DFT results

Crystal  Space group  System  Method  Remark  Result
ScSBr  C2/m  -  rVV10  -  formation energy -1.9 eV per atom
CaPdCu4  F-43m  -  DFT (LDA)  -  volume 14 Å³ per atom
Ba4Hf3O10  I4/mmm  at 8 GPa  DFT (r2SCAN)  without LO-TO splitting  highest zone-center phonon 761 cm⁻¹
HfNbN  Cmmm  -  PET-OMAD-S (machine-learned potential)  -  volume 14 Å³ per atom